Simulation summary

At the HSE06 level, Rh on Ga's site in InGaZnO4 [P2/m] (Ga and Zn ordered in rows, charge +1, spin 1/2, about Cs symmetry) shows a net spin on all the Ga atoms of 0.02 electrons, a net spin on all the In atoms of 0.00 electrons, a net spin on all the O atoms of 0.32 electrons, a net spin on all the Rh atoms of 0.65 electrons and a net spin on all the Zn atoms of 0.01 electrons.

According to r2SCAN on HSE06 geometries, a vacancy of Ga in β-Ga2O3 [C2/m] (charge +2, spin 3/2, on the Ga site with 4 O at a mean 1.84 Å, about C1 symmetry) (remark: a lower, rearranged state exists; the state is in doubt; the ground state is unsure) has a net spin on all the Ga atoms of -0.05 electrons and a net spin on all the O atoms of 3.05 electrons.

According to HSE06, Ge incorporated on the N sublattice in GaN (defect charge +1, total spin 1, approximate point group C3v) has a net spin on all the Ga atoms of 0.44 electrons, a net spin on all the Ge atoms of 0.82 electrons and a net spin on all the N atoms of 0.74 electrons.